Calculations on Sc$_{2}$GaSb [Cmcm, orthorhombic] (-3.6% axial strain in the [001] direction) with PBEsol yield a density of states within about 0.2 eV of the Fermi level of 0.534 states/eV per atom, an energy relative to the unstrained cell of 7.217 meV/atom and a uniaxial stress, positive in tension of -2.818 GPa.

Calculations on ordered Hf$_{0.5}$Zr$_{0.5}$Ni$_{2}$ [F$\bar{4}$3m, cubic] with MN15-L yield a density of states within about 0.2 eV of the Fermi level of 0.874 states/eV per atom.

Calculations on ScIr2Cd [Fm-3m] with v2-sregTM yield a density of states within about 0.2 eV of the Fermi level of 0.488 states/eV per atom and a mean Fermi velocity of 6.500 10⁵ m/s.

Calculations on BaRu2BiP [I4mm] with rSCAN yield a density of states within about 0.2 eV of the Fermi level of 0.449 states/eV per atom.

With BEEF-vdW, we obtain for Sc$_{3}$CAs [Cmcm, orthorhombic] a density of states within about 0.2 eV of the Fermi level of 0.832 states/eV per atom.

With LAK, we obtain for NiAs-type NbS a density of states within about 0.2 eV of the Fermi level of 0.648 states/eV per atom and a mean Fermi velocity of 5.533 10⁵ m/s.

With HSE06+D3(BJ), we obtain for ordered Zr$_{0.5}$Ti$_{0.5}$Te$_{2}$ [P2/m, monoclinic] (-2% axial strain in the [001] direction) (remark: doubtful) a density of states within about 0.2 eV of the Fermi level of 0.202 states/eV per atom.

With mBEEF, we obtain for Mo2TaV3C4 [P-3m1] a density of states within about 0.2 eV of the Fermi level of 0.533 states/eV per atom.